First-principles data

Formula & Space group & Theory & Remark & ΔE_mix vs. Pbam Hf3Ir5 and Pbam Ta3Ir5 [meV per atom] \\
\hline
Hf3Ta3Ir10 & P2/m & DFT (LDA) & doubtful: it includes the strain energy of another functional's geometry & 7.452 \\